Calculated properties

At the HSE06-D3(BJ)//r2SCAN+rVV10 level, the reaction N-H* + Sn(iPr)(NMe2)3 → N-Sn(iPr)(NMe2)2* + HNMe2 (first ligand exchange) on β-Si3N4(0001) with 6.0 NH2 and 6.0 NH per nm² (1.50 nm² cell) (remark: r2SCAN+rVV10 missed its lab check on barriers; includes a rearrangement after desorption) shows an overall Ea (max. rise from any state to a later state, incl. desorption) of 1.12 eV.